## ordered Mg0.75Cd0.25Te0.75S0.25 in R3m
DFT (r2SCAN) results
highest zone-centre vibration of the computed cell: 296.3 cm⁻¹
energy of mixing from Mg3CdTe4 and Mg3CdS4 in the P-43m structure: 31.12 meV/atom

## Rb3K3Te2SSe3 in R3
hybrid DFT (HSE06) results
highest zone-centre vibration of the computed cell: 363.4 cm⁻¹
energy of mixing from RbKTeSe and RbKSSe in the P3m1 structure: 5.222 meV/atom

## ordered BiAl0.5Ga0.5O3 in Cm
SevenNet-0 (machine-learned potential) results
highest zone-centre vibration of the computed cell: 703.6 cm⁻¹

## ordered K0.5Rb1.5Sr2BiAs in Imm2
hybrid DFT (HSE06) results
highest zone-centre vibration of the computed cell: 156.9 cm⁻¹
energy of mixing from KRb3Sr4Bi4 and KRb3Sr4As4 in the I4mm structure: 8.103 meV/atom

## Cu2SiS2Te in Imm2
SevenNet-0 (machine-learned potential) results
highest zone-centre vibration of the computed cell: 485.4 cm⁻¹

## BaCaO2 in P4/mmm
DFT (PBEsol) results
highest zone-centre vibration of the computed cell: 355.9 cm⁻¹

## CuAlI4 in I-4
DFT (PBEsol) results
highest zone-centre vibration of the computed cell: 338.4 cm⁻¹

## ordered Hf0.5Zr0.5Pd2 in Cmmm
PET-MAD-S 1.6 (machine-learned potential) results
highest zone-centre vibration of the computed cell: 204.3 cm⁻¹
energy of mixing from HfPd2 and ZrPd2 in the I4/mmm structure: 1.644 meV/atom

## ordered GaAs0.5P0.5 in Cmmm
PET-OMat-S+D3(BJ) (machine-learned potential) results
highest zone-centre vibration of the computed cell: 380.1 cm⁻¹
energy of mixing from GaAs and GaP in the P42/mnm structure: 3.352 meV/atom

## Sr2CaMgO4 in I-4m2
SevenNet-l3i5 (machine-learned potential) results
highest zone-centre vibration of the computed cell: 417.9 cm⁻¹

## Sr2Ru in Fm-3m
DFT (PBEsol) results
highest zone-centre vibration of the computed cell: 150.3 cm⁻¹

## MgTlInSnS4 in I222
DFT (PBEsol) results
highest zone-centre vibration of the computed cell: 363.1 cm⁻¹